Computed values

hexagonal iron telluride, (11-20) face, 6.0 Å thick by r²SCAN -> D(E) averaged from about 0.4 eV below to about 0.4 eV above EF 0.808 states/eV per atom, spin polarization P close to the Fermi level -39.58 %, maximum spin magnetic moment on a single atom 2.605 μB